Calculated properties

[Mg(C4H4O6)(H2O)5]⁰(aq), octahedral, singlet, ligand bound by 1 carboxyl O, protonated at alcohol O ×2; ligand, in any protonation state: L-tartrate; B3LYP-D4/C-PCM with no outer waters; largest harmonic wavenumber 3840 1/cm
[Hf(OH)2(H2O)6]²⁺(aq), dodecahedral, S = 0; B3LYP-D4/C-PCM with no outer waters; largest harmonic wavenumber 3829 1/cm
[Ga(NH2OH)(OH)(H2O)4]²⁺(aq), octahedral, singlet, ligand bound by 1 O on N, protonated at amine N; ligand, in any protonation state: hydroxylamine; B3LYP-D4/C-PCM with no outer waters; largest harmonic wavenumber 3813 1/cm
[WO(O2)(OH)2(H2O)2]⁰(aq), distorted pentagonal bipyramidal, singlet, ligand bound by 2 O; ligand, in any protonation state: peroxide; B3LYP-D4/C-PCM with no outer waters; largest harmonic wavenumber 3823 1/cm